Crystal  Symmetry  Case  Theory  Remark  Result  lab value
monoclinic La1 Nb2 O8 Y1  C2  neutral niobium self-interstitial (Nb$_\text{i}$), relative to the pure elements, supercell of 24 atoms  PBE  -  defect formation enthalpy ΔH$_f$ 2.83 eV  -
NaLiTaNbO6  Cm  -  SevenNet-0+D3(BJ) (machine-learned potential)  -  energy relative to the composition-weighted average of Li$_2$TaNbO$_6$ and Na$_2$TaNbO$_6$ in their Amm2 forms 1.210 meV atom⁻¹  -
trigonal ordered GaP$_{0.5}$As$_{0.5}$(11$\bar{2}$0) slab  P3m1  slab thickness = 7.8 Å  HSE06@PBE  -  ionisation energy 5.70 eV  -
4H-SnS$_2$  -  2D sheet, 4 monolayers  HSEsol  doubtful  ionisation energy 7.22 eV  SnS2 (P-3m1): ionisation energy 6.44 eV (single crystal, 300 K, slight surface contamination, possible band bending, XPS)
tetragonal Pb3 S1 Te2(100) slab  I4/mmm  slab thickness = 11.1 Å  PBEsol  -  mean nearest-neighbour distance 2.984 angstrom; z$_{max}$ − z$_{min}$ of the slab's atomic positions 9.148 angstrom; minimum nearest-neighbour distance 2.856 angstrom  -
orthorhombic ordered RuCl0.5Br2.5  Amm2, no. 38  -  PBE+D3(BJ)  -  lattice parameter a 5.799 angstrom; b lattice parameter 11.09 angstrom; c 6.318 angstrom  -
Ag  -  (001)-oriented slab, slab thickness of about 10 Å  LDA  -  calculated band gap 0.00 eV  -
trigonal Ag1 Al1 S2  P3m1  -  PBEsol  -  formation enthalpy -0.74 eV/atom  -
monoclinic S2 Se4 Sn2 V1  C2/m  2D sheet, 2 monolayers  MS2  doubtful: the cells may differ in a second way, such as a distortion that only some of them made, so their differences needn't come from the stated change  total magnetic moment per atom 0.11 μ_B/atom  -
tetragonal B1 O4 Sb1(100) slab  I$\bar{4}$  slab thickness = 9.6 Å  rSCAN  doubtful: it includes the strain energy of another functional's geometry  surface energy 1.27 J m-2  -
FeB4  Pnnm  P substituting for B (6-fold site), 6.25% P  LDA  -  DOS within ~0.4 eV of E$_F$ 0.426 states/eV per atom  -
trigonal Cd6 S1 Se5  P3m1  neutral cadmium monovacancy (V$_\text{Cd}$) (site 2 of 6), calculated in a cell of 36 atoms  PBEsol  -  mean outward relaxation of the nearest neighbours around the defect -0.239 angstrom; largest host-atom relaxation distance 0.316 angstrom  -
Si5GeN8  I-4  -  PET-OMat-S+D3(BJ) (machine-learned potential)  -  bulk modulus K 246 GPa  -
monoclinic Li5 O5 Ta1  C2/m  neutral tantalum antisite on the lithium site (Ta$_\text{Li}$) (site 2 of 3), relative to the pure elements, supercell of 33 atoms  r²SCAN  doubtful: it includes the strain energy of another functional's geometry  defect formation enthalpy ΔH$_f$ 4.54 eV  -
trigonal Hf1 S1 Te1  P3m1  2D sheet, 3 monolayers  optB86b-vdW  doubtful  WF 4.80 eV  -
Ru2Al3  -  (001) film, about 7 Å thick, with Ni for the outermost Al  PBE  -  DOS within ~0.2 eV of E$_F$ 1.546 states/eV per atom; spin polarization P close to the Fermi level -29.61 %; largest local magnetic moment (spin contribution) 0.627 Bohr magnetons  -